First-principles data

HSE06 predicts that perovskite FeTiO3 (space group Pnma) has a computed direct band gap of 2.03 eV.
r2SCAN gives orthorhombic SrMg5Au2 intermetallic (space group #71) an unscreened free-electron (Drude) plasma energy of 5.55 eV, a lowest bare plasma energy over all polarisations of 5.14 eV, a lowest volume plasmon energy Ep of 9.66 eV, a localized surface plasmon resonance quality factor −ε1/ε2 at 633 nm of 1.2, a solar-weighted absorptance of an optically thick sample of 23 % and a visible light transmittance of a 10 nm film of 33 %.
r2SCAN predicts that ZrCo4Ni (space group F-43m) has an Im ε_inter at ħω = 0.5 eV of 86, an Im ε_inter at ħω = 0.75 eV of 59, an Im ε_inter at ħω = 1 eV of 68, an Im ε_inter at ħω = 1.25 eV of 45, an Im ε_inter at ħω = 1.5 eV of 32 and an Im ε_inter at ħω = 2 eV of 24.
r2SCAN predicts that KF3 (space group P212121) has a formation energy of -1.56 eV per atom.